Computed values

At the r²SCAN+rVV10 level, the W(110)/w-AlN(0001)/W(110) capacitor in short circuit (8 cation planes thick, bcc W strained to fit the film, abrupt single-domain model, polarized from bottom to top, with one N moved from the film's outermost layer into the electrode at the bottom interface, one per 42 Å², neutral cell) (remark: not checked against measurements) shows a vacancy–W NN distance in the optimized structure of 1.95 angstrom, a vacancy–N NN distance in the optimized structure of 2.88 angstrom, a vacancy–Al NN distance in the optimized structure of 1.65 angstrom and a distance from the moved N to the nearest W (after relaxation) of 1.93 Å.